Simulation summary

We ran SOGGA on the (100) surface of TiCo2Al2 in I4mm (11.2 Å film) and found that its density of states within about 0.2 eV of the Fermi level is 0.914 states/eV per atom, its spin polarisation near the Fermi level is -7.31 % and its largest spin moment on one atom is 1.452 μB.
When cubic perovskite RbMnF₃ is calculated with PBEsol+U (remark: not the ground state), the largest spin moment on one atom is 4.666 μB.
When a neutral O vacancy (V_{O}) (site 3 of 4) in O₂I in P2₁/c (O-rich limit, 24-atom supercell) is calculated with PBEsol+D3(BJ) (remark: doubtful: it includes the strain energy of another functional's geometry), the formation energy is 1.02 eV.
We ran MGGAC on a (110)-oriented slab of MgMnRhPt (~9 Å thick, outermost Mg replaced by Cd) and found that its calculated band gap is 0.00 eV.